Computed values

We ran PBEsol on honeycomb sodium iridate (-2.4% uniaxial strain along [010]) and found that its maximum first-shell Ir–neighbour separation r_max is 2.040 angstrom and its average transverse strain is 0.723 %.
We ran PBE on Ta3Mo3ZnGe in R3 (+1.6% uniaxial strain along [0001]) and found that its average transverse strain is -0.527 %.